Computed values

At the SCAN level, a neutral W vacancy in TiWAl6 (space group P4/mmm) (32-atom cell, from the pure elements) (remark: doubtful: it includes the strain energy of another functional's geometry) shows an E_f of 0.67 eV.
According to DFT-PBEsol, the point defect Ag_Si in GeSiO4 (space group Cmmm, orthorhombic) (1 out of 4) has an a of 6.205 Å, a lattice parameter b of 6.199 Å, a unit-cell edge length c of 2.859 Å, a mean distance between the dopant and its 6 nearest neighbours of 2.010 Å and a relative change in mean atomic volume of 5.316 %.
According to DFT (LDA), the neutral point defect Se_i in ZrTiS2Se2 (space group P3m1, trigonal) (referenced to the elemental phases, 24 atoms per supercell, biaxial ε_∥ = -3% in (0001)) (remark: doubtful: it includes the strain energy of another functional's geometry) has an E_f of 1.97 eV.
At the rVV10 level, the (11-20) face of PbCdSSe (space group P3m1, trigonal) (thickness t = 6.1 Å) (remark: doubtful: it includes the strain energy of another functional's geometry) shows a specific surface energy of 0.55 J m⁻².
At the DFT-PBEsol level, Mg6LuSc (space group P-6m2, hexagonal) shows a density of states N(E) averaged over approximately E_F ± 0.4 eV of 0.764 states/eV per atom.
According to optB88-vdW, elemental sodium (space group Im-3m, cubic) has a directionally averaged bare plasma frequency of 6.270 eV and a mean ρ_0 × λ over crystal directions of 13.75 10⁻¹⁶ Ω m². As measured, Na (Im-3m) has a plasma energy of 5.71 eV (bcc, optical).
According to DFT-PBEsol, the (010) surface of HfVO4 (space group Cmmm) (9.9 Å film) has a specific surface energy of 0.76 J m⁻².
According to optB88-vdW, the neutral point defect O_i in BaCuB2O5 (space group C2, monoclinic) (cell size N_atoms = 27) has a net spin magnetic moment per cell of 0.996 μB and a maximum local spin moment of 0.421 μB.
At the DFT-PBEsol level, the (100) face of NbWMo (space group Fmm2, orthorhombic) (thickness t = 4.8 Å) shows a specific surface energy of 3.57 J m⁻².
According to DFT-PBE, a neutral Si vacancy in SiC7 (space group P-42m) (under -1% of biaxial strain in the (001) plane, 32-atom cell) has an average outward displacement of the defect's nearest neighbors of -0.041 Å and a largest host-atom relaxation distance of 0.064 Å.
According to DFT-PBE, the neutral point defect O_i in zirconium (space group Fm-3m, cubic) (cell size N_atoms = 27) has a density of states N(E) averaged over approximately E_F ± 0.4 eV of 1.294 states/eV per atom.
At the DFT-PBEsol level, a sheet of HfZrSn2Se8 shows a density of states N(E) averaged over approximately E_F ± 0.4 eV of 0.221 states/eV per atom and a ΔE_mix vs. isostructural 2D HfSnSe4 and 2D ZrSnSe4 of 0.060 meV per atom.
According to DFT-r2SCAN, the neutral point defect Va_Al (3-fold site) in La3Al3N2O6 (space group Cm, monoclinic) (cell size N_atoms = 28) has a net spin magnetic moment per cell of 1 μB and a maximum local spin moment of 0.304 μB.
According to SevenNet-0 (machine-learned potential), the neutral point defect Va_O in rutile germanium oxide (space group P42/mnm, tetragonal) (oxygen-rich, 24 atoms/cell) has an E_f of 4.73 eV.
At the MACE-MPA-0 (machine-learned potential) level, the point defect As_Se (site 2 of 2) in Cd3SeTe2 (space group P3m1, trigonal) (1 out of 6) shows a ΔE_sub of 1.16 eV.
At the DFT-PBE level, the point defect Cu_Ni in nickel monoxide (space group R-3m, rhombohedral) (1 out of 14) shows an a of 2.971 Å, a unit-cell edge length c of 7.243 Å, a mean distance between the dopant and its 6 nearest neighbours of 2.150 Å and a relative change in mean atomic volume of 0.266 %.